bare m-ZrO$_{2}$(001) in a rearranged geometry after 1:2 exchange of oxygen for fluorine at 5.6 O sites/nm², 1.07 nm² cell; r²SCAN+rVV10 (remark: from a provisional projection); mean ICOHP in the starting surface of the zirconium–oxygen back bonds that remain intact, surface Zr subsequently bonded to 2 added F -4.46 eV; ICOHP_avg,after of retained Zr–O back bonds for surface Zr coordinated by 2 added F -4.56 eV
W(110) with 21.2 F atoms per nm² coadsorbed with a pre-existing (2×1) half monolayer of O in three-fold hollow sites, 1.13 nm² cell; r²SCAN+rVV10 (remark: a rebuilt layer, which a real surface needn't reach; from a provisional projection); initial mean ICOHP of the W–O back bonds that survive modification, for surface W that ends up lifted and bonded to 5 added F -4.25 eV; mean ICOHP of unbroken W–O backbonds after surface modification (lifted surface W bound to 5 added F) -6.82 eV
hydroxylated α-Al2O3(1-102), with 4.1 terminal OH and 4.1 bridging OH per nm², after adsorbing 4.9 HF per nm², 1.22 nm² cell; r²SCAN+rVV10 (remark: from a provisional projection; the starting surface has a lower form); mean ICOHP in the starting surface of the aluminum–oxygen back bonds that remain intact, surface Al subsequently bonded to 1 added F -4.76 eV; ICOHP_avg,after of retained Al–O back bonds for surface Al coordinated by 1 added F -4.43 eV
hydroxylated hexagonal La$_{2}$O$_{3}$(0001) (rearranged, surface OH) with 3.3 HF/nm² adsorbed, 1.20 nm² cell; r²SCAN+rVV10 (remark: a rebuilt layer, which a real surface needn't reach; from a provisional projection); mean ICOHP in the starting surface of the lanthanum–oxygen back bonds that remain intact, surface La subsequently bonded to 1 added F -3.08 eV; ICOHP_avg,after of retained La–O back bonds for surface La coordinated by 1 added F -2.94 eV
anatase TiO$_{2}$(001) after O-to-F exchange of 5.5 O atoms/nm² (2 F per O removed), starting from the clean surface, 1.28 nm² cell; r²SCAN+rVV10 (remark: from a provisional projection; the starting surface has a lower form); mean ICOHP in the starting surface of the titanium–oxygen back bonds that remain intact, surface Ti subsequently bonded to 1 added F -4.31 eV; ICOHP_avg,after of retained Ti–O back bonds for surface Ti coordinated by 1 added F -4.87 eV
initially clean bixbyite Y$_{2}$O$_{3}$(111) after adsorption of 4.6 HBr/nm², 1.94 nm² cell; r²SCAN+rVV10 (remark: a rebuilt layer, which a real surface needn't reach; from a provisional projection); mean ICOHP in the starting surface of the yttrium–oxygen back bonds that remain intact, surface Y subsequently bonded to 1 added Br -3.77 eV; ICOHP_avg,after of retained Y–O back bonds for surface Y coordinated by 1 added Br -3.35 eV
α-quartz SiO$_{2}$(0001) surface bearing 9.7 geminal silanols per nm², with 9.7 OH per nm² then replaced by Cl, 1.44 nm² cell; r²SCAN+rVV10 (remark: a rebuilt layer, which a real surface needn't reach; from a provisional projection); initial mean ICOHP of the Si–O back bonds that survive modification, for surface Si that ends up lifted and bonded to 2 added Cl -9.14 eV; mean ICOHP of unbroken Si–O backbonds after surface modification (lifted surface Si bound to 2 added Cl) -8.57 eV
initially bare monoclinic WO3(001), after adsorbing 0.9 HBr per nm², 1.08 nm² cell; r²SCAN+rVV10 (remark: from a provisional projection); mean ICOHP in the starting surface of the tungsten–oxygen back bonds that remain intact, surface W subsequently bonded to 1 added Br -7.78 eV; ICOHP_avg,after of retained W–O back bonds for surface W coordinated by 1 added Br -7.32 eV